Calculated properties

| Compound | Case | Method | Remark | Result |
|---|---|---|---|---|
| bare cubic TaN(100), distorted | Br atom (bonded to Ta of the surface) of reacted HBr (split into Br (on Ta) and H (on Ta)), coverage 0.65 per nm² | r²SCAN on r²SCAN+rVV10 geometries | the thin slab distorts; the surface is metastable, as it has a lower form; other products may be lower | Br Bader charge (ground state) -0.63 e; Bader charge of Br with the core hole (hole charge included) 0.01 e; core-hole-induced increase in the adsorbate's Bader electron count (overestimates CT) 0.36 |
| process CH₃C(O)OOH + SiH₂(GeH₃)₂ → CH₃COOH + SiH₂(GeH₃)(OGeH₃) in the aqueous phase | non-ionized species at 1 mol·L⁻¹ in pure water, solvent not modeled explicitly | r²SCAN-D4/SMD//B3LYP-D4 | checked against only a few measurements | G(products) − G(reactants) at 25 °C -401.4 kJ/mol |
| 2H-phase WSe₂ (P63/mmc) with 2% Ta-for-W substitution (dopant concentration 3.2×10²⁰ cm⁻³) | bulk layered material, ordered neutral dopants, lattice constants fixed at pristine r2SCAN+rVV10 values, SOC neglected | LAK on r²SCAN+rVV10 geometries | not checked against measurements; the sampled k-points may miss some valleys | Fermi energy below the valence band edge for jellium doping of the pure host to the same hole density 0.207 eV |
| charge-compensated wurtzite GaN with 4.17% of the cation sites and 4.17% of the N sites vacant | no applied stress or strain, modeled with a Ga₄₆N₄₆ cell | r²SCAN+rVV10 | - | mean Z*_⊥(Ga), perpendicular to c 2.61 e; mean Z*_∥(Ga), parallel to c 2.69 e; mean Z*_⊥(N), perpendicular to c -2.61 e; mean Z*_∥(N), parallel to c -2.69 e |
| Ge-doped o-ZrO₂ (Pca2₁) at 12.5% of the cation sites, with the dopants layered in successive adjacent cation planes perpendicular to a | no applied stress or strain, modeled with a Zr₂₈Ge₄O₆₄ cell | LDA | not checked against measurements | unit-cell parameter a 5.185 Å; b-axis length 4.992 Å; cell parameter c 5.028 Å |
| a-SiO₂ with 4.1 OH/nm² | etch step (*O)2SiF(OH) + HF(g) + NH3(g) → (*O)2SiF2 + H2O(g) + NH3(g) (HF replacing OH, with NH3 as the proton's relay), starting geometry around one Si atom: Si-F bond of 1.59 Å, Si-O bonds of 1.59, 1.61 and 1.63 Å, in a cell of 1.45 nm² | r²SCAN+rVV10 | one patch of a glass that a learned potential made; one site of one small amorphous model; the reference surface relaxed to a lower form; the surface is metastable, as it has a lower form | length of the newly formed Si-F bond in the product 1.58 Å |
| Ge(GeH₃)F₂-H + HO₂⁻ reaction (aqueous Ge–H oxidation, Ge cluster model) | with 3 extra water molecules treated explicitly, 1 mol L⁻¹ etchant, oxidation via a multistep mechanism | ωB97M-V/SMD//B3LYP-D4 | this method missed its lab check; probably too high, as this functional overestimates saddles with a long O-O bond | electronic energy of the second transition state relative to the separated reactants (H-O forms, Ge-H breaks, O-O breaks and H transfer) 34.1 kJ/mol |
| adsorbed NH₃ + adsorbed Cl → adsorbed NH₂ + adsorbed HCl on Al-terminated RuAl(100) | - | harmonic transition-state theory on r²SCAN+rVV10//rev-vdW-DF2 | the same calculation in rev-vdW-DF2 missed its lab check on barriers | log10 of the backward rate constant in site⁻¹ s⁻¹ at 300 °C and unit coverages 10.8 |